Simulation summary

structurally distorted (100)-oriented cubic TaN with a bare surface, surface Ta atom (bonded to 5 N, and to O of the adsorbate; 0.6 Å below the adsorbate-free surface's top heavy atom; one of 2 alike) beside reacted HCOOH (split into CHO2 (on Ta) and H (on N)), surface coverage 0.65 nm⁻²; r2SCAN on r2SCAN+rVV10 geometries (remark: the thin slab distorts; the surface is metastable, as it has a lower form; other products may be lower); ground-state partial charge on Ta from Bader analysis 1.90 e; Bader charge of Ta with the core hole (hole charge included) 1.40 e